At the r2SCAN+rVV10 level, the reaction Al(acac)* + F* + Sn(acac)2(g) → Al(acac)2* + SnF(acac)(g) at a top Al atom (originally bonded to 6 F) on α-AlF₃(01-12), six-coordinated site (1.92 nm² surface cell) (remark: not checked against measurements; a state may be metastable) shows a ΔE_uptake of the ligand of -0.32 eV.